Calculated properties

[r²SCAN+rVV10] bare Cu(111) slab, reaction [C5H4N]* + HfCp2Me2 → Me* + [C5H4N]Hf(C5H5)2Me* (HfCp2Me2 = bis(cyclopentadienyl)dimethylhafnium) at a full inhibitor layer of pyridine (bound by pyridine → C5H4N* + ½ H2; 4.7 per nm²), less one molecule per cell,, in-plane cell area 1.48 nm² (remark: an unconfirmed saddle): Bader charge of the reacting Cu atom at the transition state = 0.08 e, Bader charge of the reacting N atom at the transition state = -1.33 e, Bader charge of the reacting Hf atom at the transition state = 2.19 e, Bader charge of the reacting C atom at the transition state = -0.46 e